{"compound": "hydroxylated m-HfO2(-111) (2.3 terminal OH/nm², 2.3 bridging OH/nm²)", "system": "reaction C4H9S* + H* → BuSH at a full inhibitor layer of butanethiol (bound by BuSH + OH* → C4H9S* + H2O; 3.8 per nm²), 1.31 nm² cell", "method": "ωB97M-V//r2SCAN+rVV10", "remark": "r2SCAN+rVV10 missed its lab check on layers' densities and losses; the saddle may be that of another motion", "activation energy [eV]": 0.92}
{"compound": "bare Cu(111) surface", "system": "reaction C4H3S* + H2 → thiophene + H* at a full inhibitor layer of thiophene (bound by thiophene → C4H3S* + ½ H2; 4.7 per nm²), 1.48 nm² cell", "method": "optB88-vdW//r2SCAN+rVV10", "remark": "r2SCAN+rVV10 missed its lab check on layers' densities and losses", "ΔE‡ (from the adsorbed state) [eV]": 1.25, "saddle-point energy relative to the isolated reactants [eV]": 1.18, "energy of the adsorbed products relative to the separated reactants [eV]": -0.74, "net reaction energy with reactants and products at infinite separation [eV]": 0.02, "overall reaction energy, separated reactants to separated products (annealed surface) [eV]": -0.10, "desorption energy E_des of the gas-phase product [eV]": 0.77}
{"compound": "amorphous Si3N4 bearing 4.3 fluorine atoms and 4.3 NH groups per square nanometer", "system": "reaction N-H* + Ru(PhEt)(Et-chd) → N-Ru(Et-chd)(PhEt·H)* (Ru(PhEt)(Et-chd) = (1-ethyl-1,4-cyclohexadiene)(ethylbenzene)ruthenium), 1.16 nm² cell", "method": "rev-vdW-DF2//r2SCAN+rVV10", "remark": "r2SCAN+rVV10 missed its lab check on barriers; a higher saddle may lie on the way; a lower path may exist; crowded by its periodic images; its edge-sharing tetrahedra may be unusually reactive; one patch of a glass that a learned potential made; the slab has a lower form", "ΔE‡ (from the adsorbed state) [eV]": 2.24}
{"compound": "amorphous MoO3 with 4.1 OH/nm² (model of the native oxide on Mo)", "system": "reaction C4H12NSi* + H2 → C4H13NSi + H* at a full inhibitor layer of bis(dimethylamino)dimethylsilane (bound by SiMe2(NMe2)2 + H* → SiC4H12N* + C2H7N; 2.0 per nm²), 1.46 nm² cell", "method": "rev-vdW-DF2//r2SCAN+rVV10", "remark": "r2SCAN+rVV10 missed its lab check on layers' densities and losses; from a constrained structure, not a true saddle; one patch of a glass that a learned potential made", "ΔE‡ (from the adsorbed state) [eV]": 1.68, "saddle-point energy relative to the isolated reactants [eV]": 1.55}
{"compound": "bare Ru(0001) surface", "system": "reaction [C5H14NSi]* + Cu(hfac)2 → hfac* + [C5H14NSi]Cu(hfac)* (Cu(hfac)2 = bis(hexafluoroacetylacetonato)copper) at a full inhibitor layer of (dimethylamino)trimethylsilane (bound by SiMe3(NMe2) → SiC5H14N* + ½ H2; 1.9 per nm²), 1.57 nm² cell", "method": "r2SCAN+rVV10", "remark": "not checked against measurements; from a constrained structure, not a true saddle; the adsorbed precursor is ionized, so this holds only at about one per cell", "ΔE‡ (from the adsorbed state) [eV]": 0.90}
{"compound": "clean (100) surface of TiN", "system": "reaction Ru(cymene)(chd) → Ru(chd)* + cymene* (Ru(cymene)(chd) = (1,3-cyclohexadiene)(p-cymene)ruthenium) at a full inhibitor layer of aniline (bound by aniline → C6H6N* + ½ H2; 4.5 per nm²), less one molecule per cell,, 1.78 nm² cell", "method": "r2SCAN+rVV10", "remark": "not checked against measurements; from a constrained structure, not a true saddle; its electronic state is in doubt; the inhibitors move aside, over an unknown barrier", "ΔE‡ (from the adsorbed state) [eV]": 5.41}
{"compound": "(101)-oriented α-cristobalite SiO2 with single ≡Si–OH groups at a surface concentration of 4.9 nm⁻²", "system": "reaction O-H* + Hf(MeCp)2Me(OMe) → O-Hf(MeCp)2(OMe)* + CH4 (Hf(MeCp)2Me(OMe) = methoxo(methyl)bis(methylcyclopentadienyl)hafnium), 1.63 nm² cell", "method": "HSE06-D3(BJ)//r2SCAN+rVV10", "remark": "r2SCAN+rVV10 missed its lab check on barriers", "ΔE‡ (from the adsorbed state) [eV]": 0.95, "saddle-point energy relative to the isolated reactants [eV]": -0.27}
{"compound": "disordered RuO2 adlayer on Ru(0001) with surface OH coverage of 3.8 per nm² (model of native RuOx on Ru)", "system": "reaction O-H* + Mo(NtBu)2(NMe2)2 → O-Mo(NtBu)2(NMe2)* + HNMe2 (Mo(NtBu)2(NMe2)2 = bis(tert-butylimido)bis(dimethylamido)molybdenum), 1.57 nm² cell", "method": "RPBE//r2SCAN+rVV10", "remark": "r2SCAN+rVV10 missed its lab check on barriers; a lower path may exist; includes a change of the surface's moments; its electronic state is in doubt; one patch of a glass that a learned potential made", "ΔE‡ (from the adsorbed state) [eV]": 0.78}
{"compound": "bare Co(0001) surface", "system": "reaction CoCp2 → Co(C5H5)* + C5H5* (CoCp2 = bis(cyclopentadienyl)cobalt) at a full inhibitor layer of butanethiol (bound by BuSH → C4H9S* + ½ H2; 6.1 per nm²), 1.47 nm² cell", "method": "rev-vdW-DF2//r2SCAN+rVV10", "remark": "not checked against measurements; a surface atom is drawn up, over an unknown barrier; from a constrained structure, not a true saddle; its electronic state is in doubt", "ΔE‡ (from the adsorbed state) [eV]": 4.95}
{"compound": "bare W(110) surface", "system": "reaction WF6 → WF5* + F* at a full inhibitor layer of acetylacetone (enol) (bound by Hacac → C5H7O2* + ½ H2; 2.7 per nm²), 1.48 nm² cell", "method": "r2SCAN+rVV10", "remark": "not checked against measurements; the adsorbed precursor is ionized, so this holds only at about one per cell; the inhibitors move aside, over an unknown barrier; the top may be a constrained point on the way into the layer", "ΔE‡ (from the adsorbed state) [eV]": 1.14}
{"compound": "Ge(100) (2×1) reconstructed surface with every dimer atom capped by one H", "system": "reaction Ge-H* + Ru(tmm)(CO)3 → Ge-Ru(CO)3(tmm·H)* (Ru(tmm)(CO)3 = tricarbonyl(trimethylenemethane)ruthenium), 1.28 nm² cell", "method": "r2SCAN+rVV10", "remark": "this method missed its lab check on barriers", "ΔE‡ (from the adsorbed state) [eV]": 1.50, "saddle-point energy relative to the isolated reactants [eV]": 1.06}
{"compound": "a-Al2O3 (7.2 OH/nm²)", "system": "reaction C10H23Si* + H2 → C10H24Si + H* at a full inhibitor layer of (dimethylamino)dimethyl(octyl)silane (bound by SiMe2(nOct)(NMe2) + H* → SiC10H23* + C2H7N; 2.7 per nm²), 1.11 nm² cell", "method": "optB88-vdW//r2SCAN+rVV10", "remark": "r2SCAN+rVV10 missed its lab check on layers' densities and losses; a lower path may exist; crowded by its periodic images; includes a surface proton's move; one patch of a glass that a learned potential made; other bonds change too; the slab has a lower form", "ΔE‡ (from the adsorbed state) [eV]": 2.46}
{"compound": "bare Mo(110)", "system": "reaction 2 SiC4H11O3* → Si2C4H13O6* + C4H9* at a full inhibitor layer of butyltrihydroxysilane (bound by Si(nBu)(OH)3 → SiC4H11O3* + ½ H2; 5.2 per nm²), 1.54 nm² cell", "method": "optB88-vdW//r2SCAN+rVV10", "remark": "r2SCAN+rVV10 missed its lab check on layers' densities and losses; from a constrained structure, not a true saddle", "activation energy [eV]": 2.35}
{"compound": "Si(100)-(2×1), with one H on each dimer atom, carrying the product of Ru(dmbd)(CO)3 → Ru(dmbd)(CO)2* + CO", "system": "reaction Ru(dmbd)(CO)2* + H2 → RuH(CO)2(dmbd·H)* (and then RuC8H12O2 leaves to the gas), 1.18 nm² cell", "method": "HSE06-D3(BJ)//r2SCAN+rVV10", "remark": "not checked against measurements; an approximate top, which may be no true saddle", "ΔE‡ (from the adsorbed state) [eV]": 1.47, "saddle-point energy relative to the isolated reactants [eV]": 1.37}
{"compound": "bare TaN(100) (cubic, distorted)", "system": "reaction C4H12NSi* → CH3* + C3H9NSi* at a full inhibitor layer of bis(dimethylamino)dimethylsilane (bound by SiMe2(NMe2)2 → SiC4H12N* + C2H6N*; 1.3 per nm²), 1.54 nm² cell", "method": "rev-vdW-DF2//r2SCAN+rVV10", "remark": "r2SCAN+rVV10 missed its lab check on layers' densities and losses; a structure isn't fully relaxed; its electronic state is in doubt; the ideal slab's distortion is peculiar to this cell", "activation energy [eV]": 1.47}
{"compound": "bare Rh(111) surface", "system": "reaction Ru(EtCp)2 → C14H17Ru* + H* (by C-H scission; Ru(EtCp)2 = bis(ethylcyclopentadienyl)ruthenium), 0.99 nm² cell", "method": "rev-vdW-DF2//r2SCAN+rVV10", "remark": "r2SCAN+rVV10 missed its lab check on barriers; a higher saddle may lie on the way; crowded by its periodic images; its electronic state is in doubt; r2SCAN+rVV10's magnetism here may be an artefact; the adsorbed molecule has a nearly broken bond", "ΔE‡ (from the adsorbed state) [eV]": 0.79}